PBEsol predicts that a 2D form of ordered Al$_{0.125}$Ga$_{0.875}$Te$_{0.25}$Se$_{0.25}$S$_{0.5}$ (remark: doubtful: it includes the strain energy of another functional's geometry) has a mixing enthalpy ΔH$_{mix}$ with respect to Al$_4$TeSeS$_2$ and Ga$_4$TeSeS$_2$ in the same 2D structure of 5.203 meV atom⁻¹.